DFT results

Task: estimate the PBEsol on r2SCAN+rVV10 geometries result for a free-standing (112) slab of tetragonal (P42/nmc) Hf0.5Zr0.5O2 with 8 cation layers (planes indexed in a 3.6 × 3.6 × 5.2 Å lattice, alternating hafnium and zirconium planes, 2 F replacing oxygen at each of 1 site(s) per 37 Å² per face) (remark: not checked against measurements; the film left that phase as it relaxed, and what it became depends on the search).
Answer: excess energy per surface area (mean of both faces, relative to the crystal and free HF and H2O at 0 K) 0.155 J/m², energy relative to the bulk monoclinic (P21/c) phase and free HF and H2O at 0 K 150.9 meV per cation and magnitude of the difference between its faces' vacuum levels 0.00 eV

Task: estimate the r2SCAN+rVV10 result for (Li, P)-codoped w-AlN with Li on 12.5% and P on 12.5% of cation sites (single-domain, fully relaxed Al36Li6P6N48 supercell, one special quasi-random structure) (remark: this method missed its lab check).
Answer: piezoelectric constant d33 8.1 pm/V, piezoelectric constant d31 -3.2 pm/V, piezoelectric constant d15 -3.3 pm/V and piezoelectric constant d33,f of a clamped film (along c) 5.76 pm/V

Task: estimate the HSE06 hybrid DFT result for a Mn dopant on a Ga site in InGaZnO4 (P2/m) (no cation disorder, lowest-energy defect geometry at each charge) (remark: the supercell may bias an open shell's anisotropy; not checked against measurements).
Answer: lowest principal value of the elastic dipole (positive if it expands the crystal) (charge +1, Fermi level at the valence band top) -2.0 eV, middle principal value of the elastic dipole (positive if it expands the crystal) (charge +1, Fermi level at the valence band top) 0.7 eV and highest principal value of the elastic dipole (positive if it expands the crystal) (charge +1, Fermi level at the valence band top) 1.5 eV

Task: estimate the HSE06 hybrid DFT result for B on Si's site next to P on Si's site in β-Si3N4 (P63/m) (charge +1, spin 1/2, about C1 symmetry).
Answer: net spin on all the B atoms -0.01 electrons, net spin on all the N atoms 1.01 electrons, net spin on all the P atoms 0.00 electrons and net spin on all the Si atoms 0.00 electrons

Task: estimate the LC-ωPBE-D3(BJ)/SMD//B3LYP-D4 result for Si–C bond cleavage by aqueous F⁻ in the low-k organosilicate cluster model SiF3-CH3 (4 additional explicit water molecules, 1 M etchant, associative mechanism) (remark: this method missed its lab check; no saddle was found, so a constrained structure stands in for it; in ωB97M-V/SMD it lies below a neighboring minimum, so is no barrier from that side).
Answer: Gibbs energy of the first transition state relative to the separated reactants (Si-F forms, 25 °C) 31.0 kJ/mol

Q: What does detailed balance with unit sticking on rev-vdW-DF2 give for SiCl2 on the silicon-terminated IrSi(011) surface, Miller index referred to axes b < a < c (remark: this method missed its lab check on binding energies; some starts fell apart, so it may be short-lived)?
A: The log10 of the desorption rate constant in s⁻¹ (200 °C) is -14.2, the log10 of the desorption rate constant in s⁻¹ (300 °C) is -8.7 and the log10 of the desorption rate constant in s⁻¹ (400 °C) is -5.0.

Task: estimate the HSE06 hybrid DFT result for a Si dangling orbital (•Si≡Ge2Si) in the near-interface region of HfO2/SiO2 on (001)-oriented Si0.75Ge0.25 strained to the Si lattice (0.6 Å into the Si0.75Ge0.25 from interface 4, the lower (001) face of Si0.75Ge0.25 against SiO2, total charge 0, reaction: Si-H + HF → Si-F + H2) (remark: one path at one site in one model; not checked against measurements).
Answer: energy of the initial state relative to the neutral passivated site alone and HF in the gas 0.03 eV, energy of the transition state relative to the neutral passivated site alone and HF in the gas 1.76 eV and reaction energy from separated reactants to separated products -0.62 eV

Task: estimate the harmonic transition-state theory on RPBE//rev-vdW-DF2 result for the reaction Co(CO)* → Co* + CO* on Si-terminated CoSi2(111) precovered with 2.7 Co per nm² (supercell area of 1.12 nm²) (remark: the program warned about an electronic state; only an estimate, as no saddle converged).
Answer: log10 of the backward rate constant in s⁻¹ (300 °C, per site at unit coverages) 0.7

Task: estimate the r2SCAN meta-GGA result for orthorhombic Pbca (antipolar) Hf0.5Zr0.5O2 doped with Si at a 3.12% cation-site fraction and made O-deficient by uncompensated vacancies on 1.56% of O sites (fully relaxed, single Zr16Hf15SiO63 SQS) (remark: not checked against measurements).
Answer: energy relative to the polar Pca21 phase 11.0 meV per formula unit

Q: What does PBE0-D3(BJ)//ωB97X-D3(BJ) give for the gas-phase dissociative ionization e⁻ + Ni(allyl)2 → Ni(allyl)⁺ + allyl + 2 e⁻ (remark: not checked against measurements)?
A: The thermochemical threshold energy at 0 K is 10.03 eV.

Task: estimate the rev-vdW-DF2//r2SCAN+rVV10 result for the ligand transfer F* + AlCl(CH3)2 → CH3* + AlFCl(CH3), which hands CH3 to a top Sc atom (originally bonded to 5 F) on ScF3(100) slab at its fivefold-coordinated site (1.62 nm² supercell) (remark: r2SCAN+rVV10 missed its lab check on barriers; a higher saddle may lie on the way; a lower path may exist; the barrier may be largely the molecule's release from another site).
Answer: activation barrier (from the adsorbed state) 0.81 eV, transition-state energy (relative to the separated reactants) -1.12 eV and reverse barrier (from the adsorbed products) 0.18 eV

Task: estimate the ωB97M-V//ωB97X-D3(BJ) result for the gas-phase fragmentation of the loose ion–neutral complex NClBr⁻ to Cl⁻ + NBr (remark: not checked against measurements).
Answer: dissociation energy at 0 K 0.78 eV

Task: estimate the a collision-limit estimate on ωB97M(2)//PBE0-D3(BJ) with Lindemann falloff result for the gas-phase reaction Al(C2H5)2Cp → Al(C2H5)(CH2)Cp + CH3 (remark: not checked against measurements).
Answer: log10 of an upper bound on the rate constant in s⁻¹ (300 °C, in 100 Pa of N2) -12.8

Q: What does HSE06 + Boltzmann transport with a constant mean free path give for Y2Cu2In (P4/mbm) (r2SCAN structure) (remark: not checked against measurements)?
A: The transverse orbital magnetoresistance Δρ/ρ (averaged over three axes, with field times mean free path at 100 T nm) is 3.1 %, the transverse orbital magnetoresistance Δρ/ρ (averaged over three axes, with field times mean free path at 1000 T nm) is 45 %, the longitudinal orbital magnetoresistance Δρ/ρ (averaged over three axes, with field times mean free path at 100 T nm) is 1.2 % and the longitudinal orbital magnetoresistance Δρ/ρ (averaged over three axes, with field times mean free path at 1000 T nm) is 16 %.

Q: What does rev-vdW-DF2 give for I in place of one Ir atom 2.2 Å below the stepped Ir(211) surface (remark: this method missed its lab check on pure metals; metastable, as a structure with a displaced host atom lies over 1 eV lower)?
A: The substitution energy (I taken from gaseous HI minus ½ H2, Ir returned to solid Ir) is 3.83 eV and the segregation energy (from the like site 4.6 Å deep, negative if this site is favored) is -0.59 eV.

Task: estimate the harmonic transition-state theory on r2SCAN+rVV10//rev-vdW-DF2 result for dissociation of adsorbed SiHBr2 into SiHBr* and Br* on Si-terminated TaSi2(10-12) (remark: the same calculation in rev-vdW-DF2 missed its lab check on barriers; no saddle was found on the path).
Answer: log10 of the forward rate constant in s⁻¹ (200 °C) 12.2, log10 of the forward rate constant in s⁻¹ (300 °C) 12.5 and log10 of the forward rate constant in s⁻¹ (400 °C) 12.7

Q: What does DFT-LDA give for Y-doped polar orthorhombic ZrO2 (Pca2₁) with Y on 6.25% of cation sites and charge-compensating vacancies on 1.56% of O sites (epitaxial constraint: polar phase (111), biaxial strain -2%, orientation of lowest energy for this phase, 1 SQS, Zr30Y2O63) (remark: not checked against measurements)?
A: The shortest edge of the pseudocubic cell is 5.007 Å, the middle edge of the pseudocubic cell is 5.034 Å and the longest edge of the pseudocubic cell is 5.172 Å.

Q: What does r2SCAN+rVV10 give for one Ru atom on free-standing monolayer GaSe with one Se vacancy in the upper face (remark: this method missed its lab check; the highest hop lies on one face, not in the crossing)?
A: The energy relative to the free atom (at the transition state for passing through) is -1.71 eV, the energy relative to bulk Ru (at the transition state for passing through) is 4.96 eV and the energy relative to an adatom on the pristine sheet (at the transition state for passing through) is -0.31 eV.

Q: What does r2SCAN meta-GGA give for substitutional Mn on the Ru sublattice at an anti-phase boundary on (112) in RuAl (Pm-3m) (1/2[11-1] shift, after a sideways translation away from the ideal geometry)?
A: The Bader charge of Mn (on the site nearest the fault plane) is 0.27 e, the distance from Mn to its nearest atom (on the site nearest the fault plane) is 2.496 Å, the Bader charge of Mn (far from the fault) is 0.10 e, the distance from Mn to its nearest atom (far from the fault) is 2.655 Å and the relaxation volume (far from the fault) is 1.5 Å³.

Task: estimate the r2SCAN meta-GGA result for a perfect crystal of bcc Mo (tensile test along the (310) normal at 0 K with fixed in-plane lattice parameters and no shear, slip prevented by using the smallest cell, tension taken as positive).
Answer: normal stress (at 0% strain) -0.1 GPa, normal stress (at 3% strain) 12.6 GPa, normal stress (at 6% strain) 22.6 GPa, normal stress (at 9% strain) 30.6 GPa, normal stress (at 12% strain) 36.4 GPa and normal stress (at 15% strain) 39.9 GPa

Q: What does rev-vdW-DF2//r2SCAN+rVV10 give for the reaction O-H* + MoCl5 → O-MoCl4* + HCl at a full inhibitor layer of (3-aminopropyl)triethoxysilane (bound by APTES + H* → SiC7H18NO2* + C2H6O; 1.4 per nm²) on non-crystalline SiO2 with 4.1 surface OH groups per square nanometer (surface cell area 1.45 nm²) (remark: not checked against measurements; an unconfirmed saddle; one patch of a glass that a learned potential made; the slab has a lower form)?
A: The transition-state energy (relative to the separated reactants) is 0.30 eV, the activation barrier (from the adsorbed state) is 0.92 eV and the shift of the transition-state energy by the inhibitor (inhibited less uninhibited surface, each at its best site) is 0.61 eV.

Q: What does PBE0-D3(BJ)/SMD//B3LYP-D4 give for H3PO4-assisted hydrolysis of the Si–N bond in the silicon nitride cluster model SiF3-NHSiH3 in aqueous solution (3 additional explicit water molecules, 1 M etchant, associative mechanism) (remark: this method missed its lab check)?
A: The Gibbs energy of the reactant complex relative to the separated reactants (25 °C) is 14.5 kJ/mol, the Gibbs energy of the first intermediate relative to the separated reactants (adduct, 25 °C) is 9.0 kJ/mol, the Gibbs energy of the second transition state relative to the separated reactants (2 H transfers, 25 °C) is 27.1 kJ/mol, the Gibbs energy of the second intermediate relative to the separated reactants (adduct, 25 °C) is -16.7 kJ/mol, the Gibbs energy of the third transition state relative to the separated reactants (Si-O forms, 25 °C) is 6.5 kJ/mol and the Gibbs energy of the third intermediate relative to the separated reactants (adduct, 25 °C) is -21.6 kJ/mol.

Task: estimate the HSE06 hybrid DFT result for interstitial H in amorphous In-Ga oxide (In:Ga = 1:2) (180-atom sample no. 5, Fermi level at the conduction band minimum, against ½H2) (remark: a learned potential made the glass; the activation energy is too high, to judge by measurements).
Answer: lowest formation energy plus long-range migration barrier (charge +1) 0.62 eV

Task: estimate the r2SCAN+rVV10 result for SiH3(NMe2) adsorbed on diamond(100)-(2×1), with one H on each dimer atom (adsorbed as the whole molecule, 0.99 per square nanometre).
Answer: shortest nonbonded distance from adsorbate Si to surface H 2.91 Å and largest change in Si-H bond length on adsorption 0.013 Å